According to ωB97M-V//ωB97X-D3(BJ), the gas-phase dissociative ionization e⁻ + RhI(CO)3 → RhI(CO)2⁺ + CO + 2 e⁻ (remark: not checked against measurements) has a thermochemical onset at 0 K of 10.13 eV. At the RPBE//rev-vdW-DF2 level, an adlayer of hfac on Ir(111) (1.61 nm² cell, hfac: hexafluoroacetylacetonate) (remark: not checked against measurements) shows a mean formation energy per adsorbate at 0.6 per nm², referenced to H2O(g), CH4(g), HF(g) and H2(g) of 12.16 eV, a mean formation energy per adsorbate at 1.9 per nm², referenced to H2O(g), CH4(g), HF(g) and H2(g) of 11.94 eV, a mean formation energy per adsorbate at 2.5 per nm², referenced to H2O(g), CH4(g), HF(g) and H2(g) of 12.26 eV and a mean formation energy per adsorbate at 3.1 per nm², referenced to H2O(g), CH4(g), HF(g) and H2(g) of 12.91 eV. According to rev-vdW-DF2//r2SCAN+rVV10, α-cristobalite SiO2(101) with 4.9 single silanols per nm², after adsorbing 2.5 HCl per nm² (1.63 nm² cell) has a modification-induced vacuum level shift, measured against the potential deep inside the slab of 0.74 eV. According to rev-vdW-DF2, decomposition of adsorbed Ti(NH2)(HF)F2 to adsorbed Ti(NH2)F2 and adsorbed HF on N/Ti-terminated TiN(100) (remark: freeing the products takes more than this barrier; a reactant or product has no intact minimum) has a Ti–F distance in the transition state, breaking bond of 3.26 Å, an imaginary frequency of the transition state (magnitude, rigid slab) of 35 cm⁻¹, a net QTAIM charge on the adsorbate in the transition state of -0.37 e and a zero-point energy contribution to the forward activation barrier of 0.01 eV. According to r2SCAN+rVV10, one Au atom on free-standing monolayer 1H-MoTe2 with two Te vacancies, one in each face and as close as they can be (at its deepest site) has a d_⊥ from the sheet mid-plane of 0.71 Å, a Q_B(Au) of -0.54 e, an atomic moment of gold by Hirshfeld analysis of 0.02 μB, a total spin moment of the cell of 1 μB and a closest Au–Mo distance of 2.69 Å. At the r2SCAN with semicore states level, an O atom (bonded to 1 Ga and 2 Zn at 1.87 to 1.90 Å) in amorphous 1:1:2 indium-gallium-zinc oxide (pristine structure from quench run 6) (remark: such values missed their lab check; a learned potential made the glass) shows a C_Q(¹⁷O) of 4.70 MHz. At the r2SCAN+rVV10 level, H2O adsorbed on a full inhibitor layer of HCOOH (bound by HCOOH + NH2* → CHO2* + NH3; 4.3 per nm²) on amorphous Si3N4 film surface with NH2 and NH site densities of 4.3 and 4.3 nm⁻², respectively (1.16 nm² periodic slab model) (remark: one patch of a glass that a learned potential made; the slab has a lower form) shows a μ_cell(after adsorption) − μ_cell(before adsorption), positive for the positive end outward of -0.02 e Å, a ZPE correction to the adsorption energy of 0.09 eV and a harmonic ΔS of adsorption at 250 °C and 1 bar of -135 J/(mol K). At the r2SCAN+rVV10 level, the reaction O-H* + HfCp(NMe2)3 → O-Hf(C5H5)(NMe2)2* + HNMe2 (HfCp(NMe2)3 = (cyclopentadienyl)tris(dimethylamido)hafnium) at a full inhibitor layer of methanesulfonic acid (bound by MeSO3H + OH* → CH3SO3* + H2O; 4.2 per nm²) on amorphous HfO2 with 6.7×10¹⁴ OH/cm² (1.19 nm² periodic slab model) (remark: an unconfirmed saddle; one patch of a glass that a learned potential made) shows a d(H–N) of the reacting pair at the TS of 1.58 Å, a d(Hf–O) of the reacting pair at the TS of 2.02 Å, a d(O–H) of the reacting pair at the TS of 1.10 Å and a d(Hf–N) of the reacting pair at the TS of 2.34 Å. At the r2SCAN + Boltzmann transport with a constant mean free path level, NbZn2 Laves phase (at the r2SCAN equilibrium geometry) (remark: this method missed its lab check; the mean Hall coefficient's sign depends on the scattering that is assumed; the bands' parts of the mean Hall coefficient nearly cancel, so unequal scattering could change even its sign) shows an ordinary Hall coefficient R_0 at 295 K in a weak field parallel to a (negative for electron-like carriers) of 6.34 ×10⁻¹⁰ m³/C, an ordinary part of the weak-field Hall coefficient at 295 K for H//c (R_H < 0 if electron-like) of -1.64 ×10⁻¹⁰ m³/C and an orientationally averaged weak-field ordinary Hall coefficient at 295 K of 3.68 ×10⁻¹⁰ m³/C. At the r2SCAN+rVV10 level, Tb-doped monoclinic HfO2 (P21/c) with Tb on 12.5% of cation sites and charge-compensating vacancies on 3.12% of O sites (fully relaxed, single Hf28Tb4O62 SQS) shows a density of 9.805 g/cm^3 and an effective phonon frequency of the polar modes of 333 cm⁻¹. At the rev-vdW-DF2 level, Ru(CH3NC(CH2)NCH3)(Me-amd) adsorbed on Ru(10-11) (Me-amd: N,N'-dimethylacetamidinate) shows a sum of net atomic Bader charges over the adsorbate of -0.80 e, a change in work function due to adsorption of one adsorbate per 1.59 nm² of -1.34 eV and a highest adsorbate normal-mode frequency (harmonic approximation) of 3122 cm⁻¹. At the HISS level, V_{O} in monoclinic gallium oxide (O site surrounded by 3 Ga atoms averaging 1.91 Å away, m_tot(q = +2) = 0 μB, m_tot(q = +1) = 1 μB, q = +2 not in its ground-state configuration) (remark: one charge is never the lowest (negative U); this method missed its lab check) shows a trap level E_t − E_v (2+/+) of 3.86 eV and a trap depth E_c − E_t (2+/+) of 1.53 eV. According to scalar-relativistic LDA, an isolated pair of neutral Ga and Pd atoms (lowest electronic state found, relative to the separate atoms) (remark: not checked against measurements) has a potential energy of interaction with the atoms 0.7 Å apart of 638.9 eV, a potential energy of interaction with the atoms 0.8 Å apart of 387.2 eV, a potential energy of interaction with the atoms 0.9 Å apart of 241.8 eV, a potential energy of interaction with the atoms 1 Å apart of 152.3 eV, a potential energy of interaction with the atoms 1.1 Å apart of 95.18 eV and a potential energy of interaction with the atoms 1.2 Å apart of 57.97 eV. According to r2SCAN-D4//ωB97X-D3(BJ), the ionizing collision of an electron with a free WO2H2 molecule producing W(O)H2 + O⁺ + 2e (remark: not checked against measurements) has a thermochemical onset at 0 K of 21.38 eV. According to hybrid DFT (HSE06), Ti/2H-WS2 (adatom on a free-standing monolayer, ε_xx = ε_yy = +4%) (remark: not checked against measurements) has a binding energy of the free neutral atom to the sheet (positive if bound) of 2.17 eV. According to r2SCAN+rVV10, Ga0.75Sc0.25N (wurtzite), In content 2.08% of cation sites (stress-free, single Ga35Sc12InN48 special quasirandom structure, collective polarization reversal through the hexagonal-BN-like intermediate) (remark: not checked against measurements) has a polarisation switching barrier of 268.0 meV per formula unit, an energy of the switched state referenced to the as-built state, dopants staying on the same sites of 3.9 meV per formula unit and a spontaneous polarization P_s (half the switched charge along c) of 121.2 μC/cm². According to DFT (r2SCAN), an O atom (bonded to 4 In; 3.86 Å from the defect) at interstitial H (charge -1; as a hydroxyl; nearest metals In at 2.6 Å, In at 2.6 Å, In at 2.6 Å, In at 2.8 Å and In at 3.1 Å) in amorphous oxide of In and Ga in the atomic ratio 3:1 (remark: such values missed their lab check; a learned potential made the glass; it may ionize in a larger cell; metals trap two of the electrons, and in HSE06 such forms are almost never as stable as charge +1; includes a lasting rearrangement of the glass) has a C_Q(¹⁷O) of 1.63 MHz and a quadrupolar asymmetry of 0.34. According to HSE06 (relaxed in HSE06), oxygen vacancy (V_O) in amorphous indium gallium zinc oxide with In:Ga:Zn = 1:3:6 (structure 7, 154 atoms per cell, E_F = E_C, μ = ½E(O2)) (remark: a learned potential made the glass; not checked against measurements) has a formation energy at the most stable site in charge state +2 of 2.89 eV and a formation energy at the most stable site in charge state 0 of 2.38 eV. According to ωB97M-V/SMD//B3LYP-D4, the first TS on the Si–O cleavage pathway for F⁻ attack on the SiO2 model cluster Si(OH)3-OSiH3 in aqueous solution (3 further explicit waters, etchant at 1 mol/L, associative path; at this point: Si-F forms) has a Wiberg index of the scissile Si–O bond to the leaving group of 0.62, an IAO partial charge of the central Si of 1.90 e, a q_IAO(leaving O) of -1.04 e and a Wiberg bond index (WBI) for the incipient Si–F bond of 0.23. According to RPBE//rev-vdW-DF2, the reaction Mo(CH3NCH2)(N(CH3)2)* → Mo(N(CH3)2)* + CH3NCH2* on Si-terminated tetragonal MoSi2(112) (remark: this method puts whole depositions too far uphill) has a ΔE_rxn (species adsorbed separately) of 0.33 eV. At the harmonic transition-state theory on optB88-vdW//rev-vdW-DF2 level, the reaction Ni(iPr-dad)* → Ni* + iPr-dad* on Ni/Si-terminated NiSi(111) (iPr-dad: 1,4-diisopropyl-1,4-diazabutadiene) (remark: the same calculation in rev-vdW-DF2 missed its lab check on barriers; the surface itself rearranges; the barrier may be too low, as DFT didn't follow the whole path; the barrier may be far too high, as the path may not begin at the reactant's lowest pose) shows a log10 of the reverse rate constant in s⁻¹ at 300 °C, per site at unit coverages of 1.3. According to rev-vdW-DF2//r2SCAN+rVV10, the reaction Si2H6(g) → Si2H5* + H* (dissociative adsorption; Si2H5 goes to the Ge atom and H to the Si atom) at two neighbouring rebonded atoms at a step's foot (bare Si and bare Ge) on 2×1-reconstructed Si(001) with rebonded SB steps, otherwise H-terminated (4.73 nm² simulation cell) (remark: r2SCAN+rVV10 missed its lab check on barriers) has an E_a from the adsorbed state of 0.10 eV, a saddle-point energy relative to the separated reactants of -0.61 eV, a reverse activation energy of 1.76 eV and an E_a,overall (largest energy increase from any state to a later one) of 0.10 eV. At the CCSD(T)//ωB97X-D3(BJ) level, dissociative electron attachment to gas-phase AlH2(SH) yielding H⁻ and AlH(SH) (remark: not checked against measurements) shows a thermochemical onset at 0 K of 2.85 eV. According to r2SCAN ΔSCF on r2SCAN+rVV10 geometries, an O atom (bonded to C and Si; one of 3 alike) of gaseous tris(tert-butoxy)(hydroxy)silane (Si(OH)(OtBu)3) (molecule in vacuo) has an E_B(O 1s) (E_vac = 0, calibrated to one experimental line) of 537.13 eV, an O 1s CLS relative to O coordinated to 2 H in an isolated H2O molecule of -2.77 eV, an O 1s XPS shift due to initial-state effects, relative to O with 2 bonded H neighbors in H2O vapor of -0.62 eV and a final-state component ΔE_final of the O 1s shift from O bonded to 2 H in H2O gas of -2.15 eV.